Simulation summary

RPBE on rescaled r²SCAN geometries gives the bound I–vacancy pair, with the vacancy on the N site, in hexagonal TaN (space group P-6m2) (remark: not checked against measurements; the small cell strains the interstitial, raising its energy; the small cell strains the trapped impurity, raising its energy) a log10 of the vacancies per host atom needed to trap half of the I (100 °C) of -103.2, a log10 of the vacancies per host atom needed to trap half of the I (400 °C) of -57.0 and a log10 of the vacancies per host atom needed to trap half of the I (800 °C) of -35.6.